Calculated properties

When orthorhombic KCuZrS3 in Cmcm is calculated with DFT-r2SCAN, the magnetic moment is 0.00 μB per atom.

We ran DFT-r2SCAN on orthorhombic Ca2AlGe3 in Pnma and found that its magnetic moment is 0.00 μB per atom.

We ran DFT-HSE06 on orthorhombic BaPbAl4O8 in Imm2 and found that its magnetic moment is 0.00 μB per atom.

We ran r2SCAN+rVV10 on monoclinic SbTeS in C2/m and found that its magnetic moment is 0.00 μB per atom.